Calculated properties

## uncovered (110) face of tungsten, surface W atom (bonded to 10 W, and to O of the adsorbate; 0.1 Å above the adsorbate-free surface's top heavy atom) beside intact adsorbed AlMe2(OiPr), coverage 0.88 per nm²
r²SCAN+rVV10 results
remark: at best metastable, as a reacted form is lower
min. W-W bond distance: 2.73 Å
largest bonded W–W distance: 3.22 Å
distance from surface W to the bonded O atom of the adsorbate: 2.08 Å